Calculated properties

| Crystal | Space group | Case | Method | Result |
|---|---|---|---|---|
| SrRuSi3 | I4mm, no. 107 | - | PBEsol | density of states within about 0.2 eV of the Fermi energy 0.450 states/eV per atom; Hill shear modulus 40.69 GPa; VRH-averaged elastic modulus E 108.4 GPa; c11 128.3 GPa; c12 91.63 GPa; c13 89.35 GPa |
| La2Au2SbP | P3m1, no. 156 | - | AM05 | density of states within about 0.2 eV of the Fermi energy 0.480 states/eV per atom |
| MoWSi2C4 | P3m1, no. 156 | - | PBEsol | density of states within about 0.2 eV of the Fermi energy 0.439 states/eV per atom |
| Ta6AlSn | Pm-3 | - | LDA | density of states within about 0.2 eV of the Fermi energy 1.347 states/eV per atom |
| BaSi2 | P6/mmm, no. 191 | - | PBEsol | density of states within about 0.2 eV of the Fermi energy 0.582 states/eV per atom; mean Fermi velocity ⟨v_F⟩ 5.675 10⁵ m/s |
| SnGe3C2 | Cm, no. 8 | under 8 GPa | r2SCAN | density of states within about 0.2 eV of the Fermi energy 0.238 states/eV per atom |
| PdAu3N | Pm-3m, no. 221 | - | OFR2 | density of states within about 0.2 eV of the Fermi energy 0.176 states/eV per atom |
| Ni2Ga2Sn | P-3m1, no. 164 | (0001) biaxial strain, ε = -1.5% | r²SCAN+SOC | density of states within about 0.2 eV of the Fermi energy 0.237 states/eV per atom; direction-averaged in-plane stress σ_ip (positive for tension) -3.420 GPa |